DFT results

amorphous In-Ga oxide (In:Ga = 1:5), Ga atom (bonded to 6 O; to 5 O without the defect; 2.62 Å from the defect) at interstitial H (charge +1; as a hydroxyl; nearest metals Ga at 2.3 Å, Ga at 2.5 Å, Ga at 2.6 Å, Ga at 3.0 Å and Ga at 3.2 Å) / LAK on r²SCAN geometries (remark: such values missed their lab check; a learned potential made the glass) / C_Q (e²qQ/h) of ⁷¹Ga: 15.3 MHz
quartz-type GeO₂, Al_{Ge}-Hᵢ, charge 0, atom: O with 1 Ge at 1.71 Å and 1 Al at 1.73 Å, 1.7 Å from the defect / r²SCAN ΔSCF (remark: such values missed their lab check) / O 1s BE shift vs. pristine crystal: -0.84 eV / initial-state term of ΔEB(O 1s) (defective minus perfect crystal): -1.10 eV / screening contribution to the O 1s binding-energy shift with respect to the pristine crystal: 0.26 eV
a Si vacancy near the interface of HfSiO4 on Si(001), 3.1 Å into the Si from interface 1, the upper (001) face of Si against HfSiO4, at a site bonded to 4 Si / DFT (r2SCAN) (remark: one site in one model; one charge is only metastable; includes a wider rearrangement of the stack; the defect moves or rebonds away from this site; the same calculation in HSE06 missed its lab check) / E(0/-1) − EV, with EV of Si: 1.03 eV
aqueous cleavage of the Si-N bond of SiCl(OH)2-NHSiH3 (a cluster model of nitride with leftover Cl) by two HF, reactants plus 3 explicit H2O, preformed etchant complex conc. 1 M, associative mechanism / PBE0-D3(BJ)/SMD//B3LYP-D4 (remark: this method missed its lab check; ωB97M-V's Si-N barriers are far below those from measured etch rates) / Δ‡G at 25 °C (greatest increase from the reactants or any preceding local minimum): 52.4 kJ/mol / decadic logarithm of the Eyring–Polanyi rate per bond in s⁻¹ at 25 °C with the pre-formed etchant complex at 1 mol dm⁻³: 3.6
TaC (tantalum carbide) in Fm3̄m, no. 225, vacancy-assisted Be migration, substituting for C, as a complex with a vacant C site / RPBE on r²SCAN geometries (remark: the same calculation in r2SCAN missed its lab check) / Q at fixed vacancy concentration: 2.59 eV
non-crystalline Al₂O₃ layer over a non-crystalline In₃GaZn₂O₈ underlayer, O vacancy (charge +2; 1.2 Å into the amorphous Al2O3 from the interface; nearest its centre are Al at 2.2 Å, O at 2.2 Å and O at 2.6 Å) in a stack / PBEsol on HSE06 geometries (remark: atoms' shifts narrowly missed their lab check; one small model of the interface; includes a wider rearrangement of the stack) / defect-induced initial-state Al 2p core-level shift for one atom 2.2 Å from the defect center: -0.39 eV / defect-induced initial-state O 1s core-level shift for one atom 2.2 Å from the defect center: -0.35 eV / defect-induced initial-state O 1s core-level shift for one atom 2.6 Å from the defect center: -0.03 eV / defect-induced initial-state O 1s binding-energy shift for one atom 2.7 Å from the defect center (lower-valued of 2 site types at that distance): -0.42 eV / defect-induced initial-state O 1s binding-energy shift for one atom 2.7 Å from the defect center (higher-valued of 2 site types at that distance): 0.18 eV / defect-induced initial-state Al 2p core-level shift for one atom 2.7 Å from the defect center: 0.50 eV
MoOI₃ on a tetragonal MoSi₂(110) surface terminated by both Mo and Si atoms / rev-vdW-DF2 (remark: this method missed its lab check on binding energies) / adsorption free energy in the harmonic approximation at 200 °C and 10 Pa: -3.93 eV / adsorption free energy in the harmonic approximation at 300 °C and 10 Pa: -3.61 eV / adsorption free energy in the harmonic approximation at 400 °C and 10 Pa: -3.30 eV
β-N₄Si₃ in P6₃/m, no. 176, Mg_{Si}-Ti_{Si}, spin magnetic moments of 1 and 0 μB in charge states -1 and -2, respectively / DD-r²SCAN (remark: such values missed their lab check) / Franck–Condon relaxation energy in charge state -1 after a vertical transition from charge state -2: 0.89 eV / Huang-Rhys parameter for charge state -1, from the relaxed geometry of charge state -2: 12 / effective phonon frequency ħΩ for charge state -1 in the -1/-2 configuration coordinate diagram: 68 meV / Franck–Condon relaxation energy in charge state -2 after a vertical transition from charge state -1: 1.01 eV / Huang-Rhys parameter for charge state -2, from the relaxed geometry of charge state -1: 12 / effective phonon frequency ħΩ for charge state -2 in the -1/-2 configuration coordinate diagram: 78 meV